DFT results

- Ca₂In₂O₅ (I-42m): DFT-PBEsol static relative permittivity 11.7
- Cs₂HgGeS₄ (C2): DFT-PBEsol static relative permittivity 12.1